Calculated properties

Mg2Si2PAs3 (P1, triclinic); PET-OMAD-S (machine-learned potential); atomic volume 22.6 Å3/atom
Hf2Ni3Cu4 (C2/m, monoclinic); r2SCAN+rVV10; atomic volume 12.9 Å3/atom